Simulation summary

r2SCAN+rVV10 predicts that cubic Laves phase PrPt₂(110) on a chalcopyrite silver aluminum telluride (101) substrate has a shortest interfacial contact distance of 2.42 angstrom and an interface dipole of -1.52 eV.